| crystal | symmetry | case | functional | cell volume per atom [Å³/atom] |
|---|---|---|---|---|
| ZrAuGa2 | P4/mmm | at 1.5 GPa | SG4 | 16.9 |